DFT results

BaGa2GeS6 in C2/c by r²SCAN+rVV10 → effective mass of holes in the b direction 0.79 m_e, hole effective mass perpendicular to the bc plane 0.92 m_e, hole effective mass along the c axis 4.4 m_e
monoclinic TmHo2TbN4 in #10 by DFT (r2SCAN) → effective mass of holes in the b direction 0.47 m_e, hole effective mass at 5° from [101] 0.49 m_e, hole effective mass at 5° from [10−1] 0.51 m_e
orthorhombic NpScAgSe4 in #74 by r²SCAN+rVV10 → effective mass of holes in the a direction 1.4 m_e, hole effective mass along the c axis 2.2 m_e, effective mass of holes in the b direction 3.3 m_e
monoclinic CdNO4H in #14 by DFT (r2SCAN) → effective mass of holes in the b direction 7.8 m_e, hole effective mass at 15 degrees from the direction perpendicular to the bc plane 19 m_e, mh at 15° to [001] 30 m_e